We ran r2SCAN with a full core hole on an O atom (neighbours Zn at 1.91 Å (which has 4 O), Ga at 1.91 Å (4 O), Zn at 1.96 Å (4 O), In at 2.26 Å (6 O); 2.78 Å from the defect) at an O vacancy (charge 0; the missing O was bonded to 2 In and 1 Zn; nearest metals In at 2.0 Å, Zn at 2.3 Å, In at 2.6 Å, Zn at 2.6 Å and In at 3.0 Å) in amorphous 2:1:3 indium-gallium-zinc oxide (broadening = 1 eV, energy calibrated to expt. ZnO peak) (remark: not checked against measurements; a learned potential made the glass; it may ionize in a larger cell) and found that its O K-edge XAS peak cross-section (1st of 3 peaks) is 1.04 Mb, its O K-edge XANES peak height (absolute cross section, 2nd of 3 peaks) is 1.05 Mb and its O K-edge XANES intensity at the top of peak 3 of 3 (as a cross section) is 0.41 Mb. We ran DD-PBE0 on r2SCAN geometries on an added Ru atom in a-WO3 (Fermi level at the middle of the band gap) (remark: not checked against measurements; a learned potential made the glass) and found that its charge state with the lowest formation energy is 3 e. When Hf(MeCp)2Me(OMe) adsorbed on amorphous SiO2 with 4.1 Si-CH3 per nm² (coverage 0.69 per nm², intact) is calculated with HSE06-D3//r2SCAN+rVV10 (remark: not checked against measurements; one small patch, and a learned potential made the glass), the adsorption energy, defined as E(adsorbate/surface) − E(surface) − E(free adsorbate) is -0.96 eV. When the recoil ejection of H from the surface of Ge(100)-(2×1) with H-saturated dimers (1 H on each dimer Ge) (kick 50° from the outward normal at a random open azimuth to the outermost H, which has 1 H-Ge bond to the surface, 1.28 nm² cell at 0 K, single trajectory after a 3.892 eV recoil) is calculated with r2SCAN molecular dynamics, the maximum restoring force on the H atom is 2.29 eV/Å, the outward normal displacement of H at peak force is 0.33 Å, the exit angle relative to the surface normal as the hydrogen breaks free is 73 deg, the kinetic energy of the outgoing hydrogen atom transverse to the surface normal as it comes free is 0.67 eV, the slab kinetic energy at the moment of H escape is 0.01 eV and the maximum substrate atom displacement at the moment of H escape is 0.09 Å. We ran r²SCAN on an oxygen interstitial next to a magnesium atom occupying a silicon lattice site in 4H-SiC (4H polytype, charge -1, Cs symmetry, atom: the defect's O, with 1 C, 1 Si and 1 Mg as neighbours) and found that its largest principal self-force constant with all other atoms frozen is 58.1 eV/Å², its on-site force constant along the intermediate principal axis (all other atoms fixed) is 24.1 eV/Å² and its smallest eigenvalue of the on-site force-constant matrix with all other atoms held fixed is 4.55 eV/Å². When interfacial Mn in the Rh(111)/SiO2(0001) coincidence interface (crystalline SiO2, α-quartz structure, O-terminated) (area per solute 0.81 nm², supercell with 13:4 surface cells, rotation angle 13.9°, in-plane strains in SiO2 of -1.5% and -1.5%) is calculated with GGA-PBEsol (remark: the same calculation in r2SCAN missed its lab check; an idealized interface, with no sites tried inside the SiO2; the fracture surfaces are metastable; the bare oxygen-rich face may have a lower form), the solute-induced change in the work of separation per solute atom in the Rice-Wang model, solute on the Rh side after fracture (negative = embrittling) is 0.89 eV. We ran r²SCAN on W at the Σ19 (331)[1-10] symmetric tilt grain boundary in fcc Cu (substituting for Cu 2.3 Å from the boundary plane, one solute atom per 1.11 nm²) (remark: this method missed its lab check) and found that its impurity segregation energy with respect to the substitutional position in bulk Cu (negative = attractive) is -0.38 eV. We ran harmonic transition-state theory on rev-vdW-DF2 on the loss of one H atom from adsorbed Si2H6 to the Ru(0001) surface, leaving SiH3SiH2* and H*, at a fluorine precoverage of 11.8 atoms per nm² (supercell area of 1.02 nm²) (remark: this method missed its lab check on clean surfaces' barriers; an adsorbed state may be short-lived; the barrier may be too high, as the path starts above the reactants' lowest state; an earlier saddle may be higher) and found that its log10(k_rev/s⁻¹) at 300 °C, per site at unit coverages is 5.8. We ran RPBE + harmonic transition-state theory on rescaled r2SCAN geometries and vibrations on an excess bromine atom in a-Ti37Al27C36 (mean across supercells, quantum tunneling not included) (remark: not checked against measurements; a most stable site has a host atom moved to another place, and a lower one may have been missed; mostly host atoms move at a saddle, so the prefactor is poor; a site's energy may be too low, if the glass itself settled; the chain of hops may not join up in DFT; the glass itself settled at a site, which makes this unsure; for H in metallic glasses such barriers are mostly above the measured ones; a learned potential made the glass; may be off by several orders of magnitude) and found that its lg(D/(m²·s⁻¹)) at 25 °C is -59.2, its lg(D/(m²·s⁻¹)) at 100 °C is -48.7 and its lg(D/(m²·s⁻¹)) at 400 °C is -30.1. We ran binary-encounter-Bethe (BEB) theory on G0W0 levels//ωB97X-D3(BJ) on gaseous Mn(CO) (name: carbonylmanganese) (remark: not checked against measurements) and found that its total electron-impact ionization cross section at 50 eV is 7.25 Å², its total electron-impact ionization cross section at 70 eV is 7.41 Å², its total electron-impact ionization cross section at 100 eV is 7.16 Å², its total electron-impact ionization cross section at 200 eV is 5.86 Å², its total electron-impact ionization cross section at 500 eV is 3.65 Å² and its total electron-impact ionization cross section at 1000 eV is 2.29 Å². We ran r2SCAN with a full core hole on an O atom (neighbours Zn at 1.94 Å (which has 4 O), Zn at 2.01 Å (4 O), Zn at 2.06 Å (4 O), In at 2.17 Å (6 O)) in amorphous 1:3:2 indium-gallium-zinc oxide (defect-free, melt-quenched sample 8, broadened by 1 eV, energy scale aligned to the experimental peak of ZnO) (remark: such values missed their lab check; a learned potential made the glass) and found that its E_onset (O K-edge, σ = 0.25 Mb) is 532.13 eV, its O K-edge absorption centroid position in the 528–548 eV window is 538.37 eV, its O K-edge NEXAFS peak position (1st of 2) is 533.8 eV and its O K-edge absorption peak energy (2nd of 2 peaks) is 538.1 eV. When Zr-doped stepped Mo(321) (one dopant atom on the Mo site 2.3 Å below the surface) is calculated with rev-vdW-DF2 (remark: this method missed its lab check on pure metals; run without spin, though it may be magnetic), the formation energy of substitutional Zr on the Mo site (referenced to the elemental solids) is -0.18 eV and the segregation energy ΔE_seg referenced to a like site 4.0 Å beneath the surface (negative values favour this site) is 0.03 eV. We ran HISS on hydrogen interstitial (H_i) in a-In-Ga-Mg-O with In:Ga:Mg = 1:1:1 (simulation cell of 154 atoms, sample ID 3, Fermi level at the conduction band bottom, energies vs. ½H2) (remark: a learned potential made the glass; the activation energy is too high, to judge by measurements on In-Ga-Zn oxides) and found that its E_f + E_m (lowest formation energy, long-range migration barrier), q = +1 is 1.23 eV. We ran PBEsol on r2SCAN geometries on Na-for-Ti substitution in amorphous Ti35Al15N50 (mean of the per-site values) (remark: not checked against measurements; a learned potential made the glass) and found that its formation energy of the substitutional atom, bulk Na and Ti references is 2.34 eV. We ran LAK on r2SCAN geometries on an O atom (bonded to 2 Ga and 2 Zn; to 1 Ga and 2 Zn without the defect; 3.90 Å from the defect) at an O vacancy holding two H (charge 0; as two H on metals; the missing O was bonded to 2 Ga and 1 Zn; nearest metals Ga at 1.8 Å, Zn at 2.0 Å, Zn at 3.0 Å, Zn at 3.1 Å and Ga at 3.2 Å) in amorphous Ga-Zn oxide (Ga:Zn = 1:1) (remark: such values missed their lab check; a learned potential made the glass; includes a lasting rearrangement of the glass) and found that its electric quadrupole coupling constant C_Q of the O-17 nucleus is -3.81 MHz. When Ru impurity in IrSi (Pnma, #62) (element-rich limits at μ_i = μ_i(pure element) or where a vacancy formation energy reaches zero, other compounds neglected) is calculated with r²SCAN (remark: not checked against measurements), the activation energy for interstitial diffusion at equilibrium under Ir-rich conditions, referenced to the most stable site is 3.80 eV and the activation energy for interstitial diffusion at equilibrium under Si-rich conditions, referenced to the most stable site is 5.26 eV. When one F atom on defective freestanding ML h-BN (single V_N) (landing site on approach from the upper side, the relaxed defect's two faces being inequivalent) is calculated with r2SCAN+rVV10, the calculated band gap at Γ for a periodic sheet of 71 atoms is 4.23 eV. When free-standing 2H-MoSe2 monolayer with Cl replacing one Se atom and a neighbouring Se atom missing from the same plane is calculated with r2SCAN+rVV10 (remark: not checked against measurements), the E_form (neutral, Cl2(g) and Se(s) reservoirs) is 3.00 eV. When a phosphorus atom occupying a silicon lattice site next to a germanium atom occupying a silicon lattice site in β-Si3N4 (most stable configuration of each charge state) is calculated with r²SCAN (remark: its two charges lie on unlike sites or axes; not checked against measurements), the ε(+/-) − E_v is 3.27 eV, the pressure coefficient of the energy separation from the VBM up to the (+1/-1) level is 16 meV/GPa and the d(E_C − E_T)/dp, +1/-1 level is -2 meV/GPa. When the reaction AlCl3* → AlCl2* + Cl* on Rh(100) is calculated with optB88-vdW//rev-vdW-DF2 (remark: the same calculation in rev-vdW-DF2 missed its lab check; it probably has a faster way to split), the activation energy from the adsorbed reactant is 0.10 eV and the E_a,app (from the gas-phase reactant) is -2.30 eV. When a 6-layer stack of BN in Ab Bc Ab Bc Ca Ab stacking (site order: bottom to top, uppercase = anion) is calculated with rev-vdW-DF2 (remark: not checked against measurements), the lattice constant set equal to that of the freestanding monolayer is 2.509 Å, the potential step ΔV (upper minus lower vacuum) is 416.7 mV and the OOP 2D polarization (positive when pointing up) is 3.69 pC/m. When a germanium atom occupying a nitrogen lattice site in Nb2N (P-31m, #162) (lowest-energy inequivalent site, rich limits bounded by the elemental phases or spontaneous vacancy formation, competing compounds not considered) is calculated with r²SCAN (remark: not checked against measurements), the defect formation energy of dissolved Ge, Nb-rich chemical potentials, bulk Ge reference is 2.28 eV and the defect formation energy of dissolved Ge, N-rich chemical potentials, bulk Ge reference is 5.43 eV. We ran TASK on O_i near the a-HfO2/a-InGaZn4O7 interface (4.0 Å inside a-InGaZn4O7 from interface 2, coordinated by 1 O (q = +2) or 4 Zn (q = -2)) (remark: one site in one model; a metastable level in HSE06; the glass itself may hold the carrier; the same calculation in HSE06 missed its lab check) and found that its 0/-1 trap level above the valence band edge of amorphous InGaZn4O7 is 0.73 eV and its -1/-2 trap level above the valence band edge of amorphous InGaZn4O7 is 0.63 eV. When a near-interface Si dangling bond with three O back-bonds at SiO2/Si(001) (3.1 Å into the amorphous SiO2 from interface 1, total charge 0, reaction: Si-Cl + H2O → Si-OH + HCl) is calculated with r2SCAN+rVV10 (remark: one path at one site in one model; the top is that of the reactants' approach, before the bond breaks; the reactants have a lower arrangement; not checked against measurements), the forward energy barrier is 0.30 eV.